Calculated properties

Within r2SCAN, intermetallic Tm2ZnIn (space group Fm-3m) is found to have a formation energy from the elements of -0.48 eV per atom.
Within r2SCAN, NiB4O7 (space group Cmcm) is found to have a formation energy from the elements of -2.32 eV per atom.
Within r2SCAN+rVV10, calcium bromide (space group C2/m) is found to have a density of 3.28 g/cm³ and a cohesive energy of 4.00 eV per atom. Measurements on CaBr2 (Pnnm) find a density of 3.353 g/cm³ (given as specific gravity) and a cohesive energy of 259.9 kcal/mol.
Within r2SCAN, MnNbO4 (manganese niobium oxide) (space group P-421m) is found to have a magnetic moment of 0.00 μB per atom.
Within HSE06, La2SCl2 (space group R-3m) is found to have a theoretical VBM–CBM gap of 0.00 eV.
Within r2SCAN+rVV10, Sr(OH)2·2H2O (space group Aea2) is found to have a density of 2.52 g/cm³, an E_hull (compound itself excluded from the hull) of 75 meV per atom and a cohesive energy of 3.93 eV per atom.
LuNi4PbB (lutetium nickel lead boride) (space group F-43m) was studied in r2SCAN, where its theoretical VBM–CBM gap equals 0.00 eV.
YHf2SbO8 (space group P1) was studied in HSE06, where its theoretical VBM–CBM gap equals 5.18 eV.
BaBeI4 (barium beryllium iodide) (space group P4/nbm) was studied in r2SCAN+rVV10, where its formation energy from the elements equals -1.33 eV per atom.
Within r2SCAN, Zr6Cd2O (zirconium cadmium oxide) (space group Fm-3m) is found to have a density of 7.26 g/cm³, a cohesive energy of 5.02 eV per atom and a D(EF) of 0.786 per eV per atom.
Within r2SCAN, intermetallic TiMnBe4 (space group F-43m) is found to have a formation energy from the elements of -0.30 eV per atom.
Li2Pd3O7 (space group P-3c1) was studied in r2SCAN, where its density equals 5.45 g/cm³, its E_hull (compound itself excluded from the hull) equals 65 meV per atom and its cohesive energy equals 3.85 eV per atom.